Calculated properties

amorphous phase of InGaZnO4 (270 K/ps quench), O atom (bonded to 1 In, 1 Ga and 1 Zn; 2.89 Å from the defect) at an O vacancy (charge 0; the missing O was bonded to 1 In, 1 Ga and 1 Zn; nearest metals Ga at 1.6 Å, In at 2.4 Å, Zn at 2.5 Å, Zn at 2.8 Å and In at 3.0 Å) / r2SCAN (remark: not checked against measurements; a learned potential made the glass; it may ionize in a larger cell; with the core hole its sign may differ) / initial-state contribution to the O 1s binding energy shift from the average over O atoms in the defect-free film: -0.08 eV / ΔEB(O 1s, initial state) with respect to the same site in the defect-free cell: -0.07 eV
Ga2O3 (amorphous), O atom (bonded to 3 Ga; 3.73 Å from the defect) at interstitial H (charge -1; as H on metal; nearest metals Ga at 1.6 Å, Ga at 1.9 Å, Ga at 2.8 Å, Ga at 2.9 Å and Ga at 2.9 Å) / r2SCAN (remark: not checked against measurements; a learned potential made the glass; usually not the lowest form at this charge; without the cell's charged background, about 0.2 eV higher per unit of positive charge; with the core hole its sign may differ) / initial-state contribution to the O 1s binding energy shift from the average over O atoms in the defect-free film: -0.16 eV / ΔEB(O 1s, initial state) with respect to the same site in the defect-free cell: 0.05 eV